| Crystal | Space group | System | Functional | Remark | Work function [eV] | expt. |
|---|---|---|---|---|---|---|
| tetragonal rutile VO2 | - | (001) slab, 7.0 Å thick film | GGA-PBEsol | - | 4.7 | VO2 (P21/c): work function 4.81 eV |
| YFe2Si2 | I4/mmm | (100) slab, 7.8 Å thick film | GGA-PBE | doubtful | 4.4 | - |
| W2MoN3 | P-62m | (10-10) slab, 12.9 Å thick film | GGA-PBE | - | 4.6 | - |
| CoSi | - | (001)-oriented film, ca. 9 Å thick | GGA-PBE | - | 4.4 | - |
| rock-salt HfN | - | (001) slab, 13.5 Å thick film | PBEsol+SOC | doubtful | 2.4 | HfN (Fm-3m): work function 3.7 eV |
| B1 PbS | - | (110) slab, 6.3 Å thick film | LDA | - | 4.4 | PbS (Fm-3m): work function 4.8 eV |
| RuCuAl4 | P21/m | (100) slab, 12.4 Å thick film | GGA-PBE | - | 4.3 | - |
| HfTaNbC3 | P3m1 | (11-20) surface, 4.8 Å film | r²SCAN | - | 3.8 | - |
| AlCu | R-3m | (10-10) slab, 5.6 Å thick film | GGA-PBEsol | - | 4.4 | - |
| L12 Ag3Au | - | (111) slab, 9.4 Å thick film | GGA-PBEsol | - | 4.7 | - |
| NbSnS4 | P2/m | two-dimensional structure, N = 4 layers | LDA | - | 6.0 | - |
| 1T-FeCl2 | P-3m1 | two-dimensional structure, N = 2 layers | rev-vdW-DF2 | - | 5.7 | - |
| 1T-TiSe2 | - | two-dimensional structure, N = 4 layers | LDA | - | 5.6 | - |
| GeSb2Se4 | - | point defect V_Ge× in a sheet, 28-site supercell | optB88-vdW | doubtful | 5.0 | - |
| ordered Hf0.5Zr0.5N | Pmmn | (100) slab, 6.3 Å thick film | GGA-PBEsol | - | 3.9 | - |
| Cs2Ni3Se4 | Fmmm | (110) slab, 5.4 Å thick film | GGA-PBE | - | 2.9 | - |